Formula, Symmetry, Method, Result
Sc3NiCu2Al3, P-62m, DFT-r2SCAN, real part ε1 of the complex permittivity for 633 nm light -0.42; ε2 at 633 nm 22
Rh3Au2In8, Cmmm, DFT-r2SCAN, energy width ΔE of the hyperbolic window 0.00 eV; mean imaginary dielectric constant ε₂ due to interband transitions at wavelengths of 800 to 2500 nm 40